First-principles data

With SevenNet-l3i5 (machine-learned potential), we obtain for Al4NbTi (space group Amm2) a lowest zone-centre optic mode frequency (negative when imaginary) of 158.6 1/cm.

Calculations on Ba3GeS4O (space group R3m) with HSE06 yield an E_form of -1.9 eV per atom.

With HSE06, we obtain for B2 RhSc a calculated bandgap energy of 0.0 eV. Measurements on it find a band gap of 0 eV (CsCl type, a metal, no gap).

With SevenNet-l3i5+D3(BJ) (machine-learned potential), we obtain for Sc7GaN8 (space group I4/mmm) a c44 of 141.9 GPa, a Poisson's ratio νH in the Hill approximation of 0.230, an aggregate compressional wave velocity VP of 9.220 km s⁻¹, a polycrystalline shear wave velocity of 5.460 km s⁻¹ and a θD^el of 807.8 K.